DFT results

[MACE-MPA-0 (machine-learned potential)] In2Al2NP3 (Pmm2), neutral In-on-Al antisite, 32-atom cell, from the pure elements: E_f = 1.31 eV
[SG4] Cu2Ta3 (I4/mmm, tetragonal), neutral Ta vacancy (V_{Ta}) (9-fold site), 25-atom cell, Cu-rich growth conditions (remark: doubtful: it includes the strain energy of another functional's geometry): E_f = 3.04 eV
[DFT-PBEsol] VMnInF6 (P312, trigonal), neutral F interstitial (F_{i}), 27 atoms per supercell, pure elements as reference: E_f = -2.92 eV
[DFT-PBEsol] Hf2SnSb3 (P-4m2), neutral Sb vacancy (5-fold site), 24-atom cell, from the pure elements: E_f = 2.91 eV
[r2SCAN+rVV10] VMnMgP2O8F2 (P-1, triclinic), neutral F vacancy (Vac_{F}), 30 atoms per supercell, pure elements as reference: E_f = 4.96 eV
[DFT (r2SCAN)] AlAu14Mg (P4/mmm, tetragonal), neutral Au vacancy (V_{Au}) (site 3 of 5), 32 atoms per supercell, pure elements as reference: E_f = 0.46 eV
[DFT (r2SCAN)] Al6P5Sb (C2, monoclinic), neutral P antisite on the Al site (P_{Al}) (site 2 of 3), 36 atoms per supercell, pure elements as reference: E_f = 2.98 eV
[DFT-PBEsol] sodium aurate (NaAuO2) (Cmcm, orthorhombic), neutral O interstitial (O_{i}), 48 atoms per supercell, pure elements as reference: E_f = 0.71 eV
[DFT (r2SCAN)] WNb2HfN2 (P4mm, tetragonal), neutral Nb vacancy (V_{Nb}) (site 1 of 2), 24 atoms per supercell, pure elements as reference: E_f = 2.40 eV
[hybrid DFT (HSE06)] In2Ti2N (R-3m, rhombohedral), neutral N interstitial (N_{i}), 35 atoms per supercell, pure elements as reference (remark: doubtful: it includes the strain energy of another functional's geometry): E_f = 0.36 eV
[DFT-PBEsol] In7PAs4Sb2 (P1, triclinic), neutral As antisite on the Sb site (As_{Sb}) (site 1 of 2), 28 atoms per supercell, pure elements as reference: E_f = -0.28 eV
[OFR2] RhNiZn2 (Fm-3m), neutral Rh vacancy, 32-atom cell, from the pure elements (remark: doubtful: it includes the strain energy of another functional's geometry): E_f = 0.97 eV